First-principles data

Calculations on Th2N2Te [I4/mmm] with r2SCAN yield a mass of the holes' large polaron of 0.653 mₑ, a Fröhlich coupling α of the holes of 1.38, a binding of the holes' large polaron of 53.1 meV, a mean energy of the longitudinal polar phonons of 38 meV, an electronic permittivity behind the polarons of 8.48 and a static permittivity behind the polarons of 31.9.